crystal, space group, case, method, remark, result
indium gallium zinc oxide, P2/m, "vacancy on the Ga sublattice next to an Al substitutional on Zn (V_Ga–Al_Zn), compositionally ordered alloy", DFT-HSE06, Al_Zn–v_Ga can rearrange into a lower defect, metastable transition level above valence band (0/-1) 1.25 eV; metastable transition level below conduction band (0/-1) 1.73 eV
monoclinic HfO2, P21/c, Ba on Hf's site next to N on O's site, PBE0, -, metastable transition level above valence band (+2/+1) 2.41 eV